Computed values

| compound | method | remark | shortest V-C bond in the coordination sphere of the central atom [Å] | d_max(V-C), center to ligand [Å] | intrinsic atomic orbital partial charge on the central vanadium [e] | q_Bader(V), central atom [e] | internuclear distance between the central atoms [Å] |
|---|---|---|---|---|---|---|---|
| gaseous [V(vinyl)4]2 | PBE0-D3(BJ) | a ground state's spin is unsure; a species has a lower, rearranged form | 1.938 | 2.374 | 1.14 | 1.68 | 3.078 |
| gaseous [V(CF3)4]2 | PBE0-D3(BJ) | a ground state's spin is unsure | 2.011 | 2.820 | 1.14 | 1.78 | 4.026 |